crystal & space group & case & method & result \\
\hline
trigonal Al₃Ga₂Zn & P3̄m1 & - & DFT-PBEsol & mass per unit volume 4.87 g/cc; formation energy ΔEcp relative to the most competing phases 23 meV/atom; DOS at EF 0.38 per eV per atom \\
tetragonal V₄Sr₂KSi₂N₁₁ & P4bm & (001)-oriented surface & DFT-r2SCAN & surface energy σ 1.11 J/m^2 \\